Computed values

According to PBEsol on r2SCAN geometries, Ta migration by the vacancy mechanism in MoC in P-6m2 (on Mo's site, paired with a vacancy of Mo) (remark: the same calculation in r2SCAN missed its lab check) has an activation energy for diffusion with a frozen-in vacancy concentration of 2.99 eV.
According to r2SCAN+rVV10, a 4-atom Sn cluster on bare wurtzite ZnO(10-10) (unreacted with the surface) (remark: this method missed its lab check) has an energy of the heaped or upright form relative to the flat-lying form of 0.81 eV.
At the DD-PBE0 on HSE06 geometries level, a pair made of an Al substitutional and a C vacancy (Al<sub>C</sub>–V<sub>C</sub>) in carbon in Fd-3m, No. 227 (charge 0, spin 1/2, about Cs symmetry, nucleus: Al with 6 C at 1.98 to 2.06 Å, part of the defect, 2.06 Å from the atom with the most spin) (remark: the isotropic part lacks core polarization) shows a ²⁷Al isotropic hyperfine coupling constant of -71.5 MHz and an axial part b of the aluminum-27 hyperfine interaction (A∥ = A<sub>iso</sub> + 2b) of 1.50 MHz.
According to r2SCAN+rVV10//rev-vdW-DF2, the reaction H2* → 2 H* on Al-terminated γ-TiAl(110) precovered with 10.2 CH3 per nm² (simulation cell of 1.37 nm² in the surface plane) (remark: the same calculation in rev-vdW-DF2 missed its lab check on clean surfaces' barriers; the layer has a lower arrangement that the search missed; the surface itself rearranges; counts from the reactant's rearranged layer; may include a further rebuilding of the surface; the slab's lower magnetic state isn't used) has an E<sub>a</sub>,app (from the gas-phase reactant) of 1.13 eV and a ΔE<sub>TS</sub> relative to the clean surface (gas-phase reference for both) of 0.30 eV.